Simulation summary

amorphous SiO2 surface with OSiMe3 and OH densities of 2.1 and 2.1 nm⁻², respectively, C atom (in C5H9N2, which has no bond to the surface; bonded to H and 2 N) of reacted 1,3-dimethylimidazol-2-ylidene (turned into C5H9N2 (with H from the slab, with no bond to the surface)), coverage 0.69 per nm²; PBEsol ΔSCF on r2SCAN+rVV10 geometries (remark: not checked against measurements; one small patch, and a learned potential made the glass; the surface is metastable, as it has a lower form; other products may be lower); core-level C 1s binding-energy shift relative to C bonded to 2 N in gaseous IMe 2.02 eV